Calculated properties

According to HSE06, the point defect Ag$_\text{Ni}$ (12-fold site) in TiNi$_{5}$Si (P4/mmm) (1 in 20) has a D(E) averaged from about 0.4 eV below to about 0.4 eV above E$_{F}$ of 0.377 states/eV per atom.

According to HSE06, a 2D sheet of LaPtI has an E$_{vac}$ − E$_{VBM}$ of 5.3 eV.